| crystal | symmetry | theory | plasma frequency [eV] | rms Fermi velocity [×10⁵ m/s] | resistivity times mean free path [×10⁻¹⁶ Ω m²] | lowest plasma frequency [eV] | highest plasma frequency [eV] | resistivity times mean free path along best axis [×10⁻¹⁶ Ω m²] |
|---|---|---|---|---|---|---|---|---|
| La4GeSb2Te | P2/m, No. 10 | r2SCAN+rVV10 | 1.43 | 4.52 | 118 | 1.37 | 1.48 | 113 |
| PtRh2Fe5 | I4/mmm, No. 139 | r2SCAN | 5.28 | 4.44 | 10.8 | 5.27 | 5.31 | 10.2 |
| Mg3Ca | P63/mmc, No. 194 | r2SCAN | 4.95 | 6.92 | 14.4 | 4.41 | 5.20 | 13.4 |
| Ag2CuPd6 | C2/m, No. 12 | r2SCAN | 3.92 | 2.99 | 13.6 | 3.18 | 4.39 | 12.0 |
| ordered Hf2Sn0.5Si0.5 | P4/mcc, No. 124 | r2SCAN | 3.22 | 4.72 | 24.1 | 2.59 | 4.22 | 15.1 |
| Zn2PdLa8 | C2/m, No. 12 | r2SCAN | 2.30 | 2.50 | 25.1 | 1.98 | 2.62 | 19.3 |
| SnInAu3 | P21/m, No. 11 | r2SCAN | 6.16 | 9.43 | 12.7 | 6.09 | 6.25 | 12.4 |
| double perovskite IrMgEu2O6 | - | r2SCAN | 0.79 | 0.57 | 51.2 | 0.72 | 0.88 | 40.0 |
| GaCu4Sc5 | P4/mmm, No. 123 | r2SCAN | 4.44 | 4.45 | 11.6 | 3.65 | 4.79 | 10.1 |
| Ir3Sc3Ge2B | P-62m, No. 189 | r2SCAN | 4.98 | 6.91 | 14.6 | 1.73 | 8.27 | 5.55 |
| NiAuZn6 | C2/m | r2SCAN | 6.78 | 10.0 | 11.0 | 5.92 | 7.58 | 9.19 |
| AlMo2V3 | P4/mmm, No. 123 | r2SCAN | 2.73 | 2.46 | 19.3 | 2.20 | 2.96 | 16.2 |
| ordered In0.4Ga0.6 | Fdd2, No. 43 | r2SCAN | 6.29 | 9.24 | 12.4 | 5.72 | 7.16 | 10.2 |
| ZnPtPdNi | I-4m2, No. 119 | r2SCAN | 5.55 | 4.75 | 11.2 | 5.25 | 6.10 | 11.1 |
| La2Pd3PtAl4 | P-4m2 | r2SCAN | 4.23 | 4.24 | 12.7 | 2.77 | 4.80 | 9.70 |
| Ni2TaSe6 | C2/m, No. 12 | r2SCAN+rVV10 | 2.05 | 3.09 | 42.8 | 1.27 | 2.92 | 25.6 |